DFT results

* hafnium tetrafluoride (HfF4) [C2/m, No. 12]: r2SCAN+rVV10 net magnetization 0.00 μ_B/atom
* ThFe2GeSi [I4mm, No. 107]: r2SCAN net magnetization 0.00 μ_B/atom